Computed values

* rhombohedral Sc5SeS4 (space group R-3m): r2SCAN meta-GGA resistivity at 300 K of a square wire 8 nm wide in r2SCAN 54.1 μΩ cm
* orthorhombic Sc3ZnGa3 intermetallic (space group Cmcm): r2SCAN meta-GGA resistivity at 300 K of a square wire 8 nm wide in r2SCAN 55.7 μΩ cm
* tetragonal scandium tantalum nitride Sc4TaN5 (space group I4/m): r2SCAN meta-GGA resistivity at 300 K of a square wire 8 nm wide in r2SCAN 35.3 μΩ cm
* orthorhombic yttrium zirconium nitride YZr3N4 (space group Cmmm): r2SCAN meta-GGA resistivity at 300 K of a square wire 8 nm wide in r2SCAN 26.4 μΩ cm
* trigonal La4P2Br3 (space group P-3m1): r2SCAN meta-GGA resistivity at 300 K of a square wire 8 nm wide in r2SCAN 62.9 μΩ cm
* orthorhombic HoPt4 intermetallic (space group Cmmm): r2SCAN meta-GGA resistivity at 300 K of a square wire 8 nm wide in r2SCAN 33.8 μΩ cm
* L12 scandium trialuminide: r2SCAN meta-GGA resistivity at 300 K of a square wire 8 nm wide in r2SCAN 26.3 μΩ cm
* ScPt2In2 (space group P-3m1): r2SCAN meta-GGA resistivity at 300 K of a square wire 8 nm wide in r2SCAN 16.2 μΩ cm
* Zr2BS MAX phase: r2SCAN meta-GGA resistivity at 300 K of a square wire 8 nm wide in r2SCAN 30.0 μΩ cm
* tetragonal Zr2As3Se (space group P4mm): r2SCAN meta-GGA resistivity at 300 K of a square wire 8 nm wide in r2SCAN 35.1 μΩ cm
* Ti2GeN (space group P63/mmc): r2SCAN meta-GGA resistivity at 300 K of a square wire 8 nm wide in r2SCAN 22.9 μΩ cm
* hexagonal magnesium indium nitride Mg2InN (space group P63/mmc): r2SCAN meta-GGA resistivity at 300 K of a square wire 8 nm wide in r2SCAN 42.3 μΩ cm